* orthorhombic BaSi₆N₈O (Imm2), -3.6% biaxial strain in the (001) plane: GGA-PBEsol lowest zone-center optical phonon frequency (negative if imaginary) 74.18 cm⁻¹, mean high-frequency relative permittivity 4.328, isotropically averaged refractive index n(λ → ∞) 2.080
* orthorhombic InSc₃B₄ (Pmmm): HSE lowest zone-center optical phonon frequency (negative if imaginary) 134.8 cm⁻¹
* tetragonal CuHf (P4/nmm): MACE-MPA-0 (machine-learned potential) lowest zone-center optical phonon frequency (negative if imaginary) 100.9 cm⁻¹
* hexagonal SnTi₆Sb₂ (P6̄2m): SevenNet-l3i5 (machine-learned potential) (remark: doubtful: it relaxed to a cell whose proportions differ from the given one's by over 8%) lowest zone-center optical phonon frequency (negative if imaginary) 60.41 cm⁻¹